Computed values

| Compound | Case | Method | Remark | q for E_VBM ≤ EF ≤ E_CBM in a-InGaZnO4 [e] |
|---|---|---|---|---|
| hydrogen interstitial close to the amorphous Al2O3/amorphous InGaZnO4 interface | 1.7 Å into the amorphous InGaZnO4 from interface 2, bonded to 1 O at charge +1, bonded to 1 In at charge -1 | HSE06 | one site in one model; shallow levels aren't counted | 1 |